According to r2SCAN+rVV10 with HSE06 band edges, Pd2Si (11-21) (P-62m)/ZnTe (110) (F-43m) (remark: this method failed a lab check: a barrier's change between two metals on one substrate) has an electron Schottky barrier of 1.23 eV and a hole Schottky barrier of 0.80 eV.
At the r2SCAN+rVV10 with HSE06 band edges level, Ta2Si (211) (I4/mcm)/AlSb (110) (F-43m) (remark: this method failed a lab check: a barrier's change between two metals on one substrate) shows an electron Schottky barrier of 0.82 eV and a hole Schottky barrier of 0.74 eV.